Ir(111) (clean surface), I atom (bonded to Ti, and to 2 Ir of the surface; one of 2 alike) of intact adsorbed TiI4, coverage 0.98 per nm² by r²SCAN+rVV10 (remark: partly dissociated, with a bond stretched by over 18%; at best metastable, as a reacted form is lower) → bond length I-Ti 3.20 Å, shortest bond length I-Ir (to the surface) 2.72 Å, longest bond length I-Ir (to the surface) 2.76 Å, height above the adsorbate-free surface's top heavy atom 2.4 Å